Simulation summary

[PBEsol] (110)-oriented fcc Pt surface, 15.2 Å thick film: surface energy = 2.33 J/m² [experiment: Pt (Fm-3m): mean surface energy 2.28 J/m² (polycrystal)]
[PET-MAD-S 1.6 (machine-learned potential)] (11-20)-oriented AlGaPSb surface in R3m, 4.1 Å thick film: surface energy = 0.55 J/m²